DFT results

orthorhombic K2RbAuBr2 (potassium rubidium gold bromide) in Imm2, no. 44 was studied in LAK (remark: doubtful: it includes the strain energy of another functional's geometry), where its E_mix (ref. Rb3AuBr2 and K3AuBr2, both Immm) equals 4.112 meV per atom.